DFT results

At the r2SCAN level, perovskite potassium magnesium trifluoride (Pm-3m) (remark: doubtful: it includes the strain energy of another functional's geometry) shows an enthalpy of formation of -3.6 eV/atom.
According to PET-OMat-S (machine-learned potential), PdCo<sub>2</sub>Ru (P4/mmm) has an enthalpy of formation of 0.2 eV/atom.
At the PET-OMat-S (machine-learned potential) level, PbPSe<sub>3</sub> (P2<sub>1</sub>/c) shows an enthalpy of formation of -0.3 eV/atom.
At the MS2 level, Tl<sub>3</sub>Br<sub>2</sub>I (P-6m2) (remark: doubtful: it includes the strain energy of another functional's geometry) shows an enthalpy of formation of -0.7 eV/atom.
According to LDA, Ga<sub>3</sub>InP<sub>3</sub>As (P3m1) has an enthalpy of formation of -0.3 eV/atom.
At the PBE+D3(BJ) level, ZrHfSe<sub>2</sub>Te<sub>2</sub> (Pm) shows an enthalpy of formation of -1.1 eV/atom.
At the AM05 level, Zn5HgTe6 (P3m1) (remark: doubtful: it includes the strain energy of another functional's geometry) shows an enthalpy of formation of -0.3 eV/atom.
At the r2SCAN level, TiMg<sub>2</sub>SiO<sub>6</sub> (Cm) shows an enthalpy of formation of -3.1 eV/atom.
At the PBEsol level, NbOTe (Cmmm) shows an enthalpy of formation of -1.3 eV/atom.
At the optB88-vdW level, ThSbTe (P4/nmm) (remark: doubtful: it includes the strain energy of another functional's geometry) shows an enthalpy of formation of -1.1 eV/atom.
At the PBEsol level, MoW<sub>3</sub>O<sub>12</sub> (P4mm) shows an enthalpy of formation of -2.1 eV/atom.
According to rSCAN, Fe<sub>4</sub>InLiO<sub>8</sub> (F-43m) (remark: not the ground state; doubtful: it includes the strain energy of another functional's geometry) has an enthalpy of formation of -1.7 eV/atom.
At the PET-MAD-S 1.6 (machine-learned potential) level, PbSiC<sub>2</sub> (P3m1) shows an enthalpy of formation of 0.8 eV/atom.
According to PET-OMat-S+D3(BJ) (machine-learned potential), AlInSc<sub>2</sub>N<sub>4</sub> (R-3m) has an enthalpy of formation of -1.3 eV/atom.
According to r2SCAN, AlGaAs2 (Pm) (remark: doubtful: it includes the strain energy of another functional's geometry) has an enthalpy of formation of -0.5 eV/atom.
At the MACE-MPA-0 (machine-learned potential) level, PtCoGeSi (Pm) shows an enthalpy of formation of -0.5 eV/atom.